First-principles data

r2SCAN predicts that a neutral N vacancy in SmNbN2 (Pnma) (N-rich) has a defect formation enthalpy ΔH_f of 3.1 eV.
r2SCAN gives a neutral vacancy on the oxygen sublattice (V_{O}) in barium yttrium tantalate (I4/m) (oxygen-rich environment) a defect formation enthalpy ΔH_f of 6.9 eV.
r2SCAN gives a neutral Ga vacancy in NaAu6Ga4 (P-6m2) (Ga-rich) a defect formation enthalpy ΔH_f of 0.5 eV.
r2SCAN+rVV10 gives a neutral vacancy on the oxygen sublattice (V_{O}) in lanarkite-type dilead molybdate (oxygen-rich environment) a defect formation enthalpy ΔH_f of 4.1 eV.
r2SCAN gives a neutral vacancy on the zinc sublattice (V_{Zn}) in ordered Cd0.25Zn0.75O (P3m1) (zinc-rich environment) a defect formation enthalpy ΔH_f of 5.5 eV.
r2SCAN+rVV10 predicts that a neutral vacancy on the arsenic sublattice (V_{As}) in Pb2As2Te5 (P-3m1) (arsenic-rich environment) has a defect formation enthalpy ΔH_f of 0.6 eV.
r2SCAN gives a neutral vacancy on the tin sublattice (V_{Sn}) in BaAu4Sn12 (Im-3) (tin-rich environment) a defect formation enthalpy ΔH_f of 1.5 eV.
r2SCAN gives a neutral vacancy on the zinc sublattice (V_{Zn}) in LaAu3Zn2 (P6/mmm) (zinc-rich environment) a defect formation enthalpy ΔH_f of 0.7 eV.
r2SCAN predicts that a neutral vacancy on the iron sublattice (V_{Fe}) in Fe2CoPt5 (Pbam) (iron-rich environment) has a defect formation enthalpy ΔH_f of 1.7 eV.
r2SCAN predicts that a neutral vacancy on the nitrogen sublattice (V_{N}) in Hf2BN (Cmcm) (nitrogen-rich environment) has a defect formation enthalpy ΔH_f of 3.6 eV.
r2SCAN gives a neutral vacancy on the hafnium sublattice (V_{Hf}) in Hf5RhSb2 (I4/mcm) (hafnium-rich environment) a defect formation enthalpy ΔH_f of 1.0 eV.
r2SCAN predicts that a neutral vacancy on the scandium sublattice (V_{Sc}) in Sc4Pd3Cu (P4/mmm) (scandium-rich environment) has a defect formation enthalpy ΔH_f of 2.1 eV.
r2SCANh gives a neutral Se vacancy in HgBeSe2 (I-42d) (Se-rich) a defect formation enthalpy ΔH_f of 2.2 eV.
r2SCAN+U gives a neutral vacancy on the nickel sublattice (V_{Ni}) in CaNiSi2O6 clinopyroxene (nickel-rich environment) a defect formation enthalpy ΔH_f of 6.0 eV.
r2SCAN+U gives a neutral vacancy on the oxygen sublattice (V_{O}) in ZnNiGeO4 (P4_122) (oxygen-rich environment) a defect formation enthalpy ΔH_f of 5.0 eV.
r2SCAN+rVV10 gives a neutral vacancy on the oxygen sublattice (V_{O}) in monoclinic InGaO3 (C2/m) (oxygen-rich environment) a defect formation enthalpy ΔH_f of 4.4 eV.
r2SCAN gives a neutral vacancy on the manganese sublattice (V_{Mn}) in MnCo7 (Fm-3m) (manganese-rich environment) a defect formation enthalpy ΔH_f of 2.0 eV.
r2SCAN gives a neutral C vacancy in HfMoC2 (R3m) (C-rich) a defect formation enthalpy ΔH_f of 2.1 eV.
r2SCAN predicts that a neutral vacancy on the nitrogen sublattice (V_{N}) in Zr5CN4 (R-3m) (nitrogen-rich environment) has a defect formation enthalpy ΔH_f of 3.5 eV.
r2SCAN predicts that a neutral vacancy on the oxygen sublattice (v_{O}) in CaZrV2O8 (I-4m2) (oxygen-rich environment) has a defect formation enthalpy ΔH_f of 5.0 eV.
r2SCAN+rVV10 gives a neutral vacancy on the selenium sublattice (V_{Se}) in Bi2TeSe2 (R3m) (selenium-rich environment) a defect formation enthalpy ΔH_f of 2.0 eV.
r2SCAN predicts that a neutral N vacancy in Ti4SiN3 (P63/mmc) (N-rich) has a defect formation enthalpy ΔH_f of 3.0 eV.
r2SCAN predicts that a neutral vacancy on the indium sublattice (V_{In}) in rock-salt indium monoselenide (indium-rich environment) has a defect formation enthalpy ΔH_f of -0.4 eV.
r2SCANh predicts that a neutral vacancy on the tungsten sublattice (V_{W}) in double perovskite barium manganese tungstate (Fm-3m) (tungsten-rich environment) has a defect formation enthalpy ΔH_f of 7.2 eV.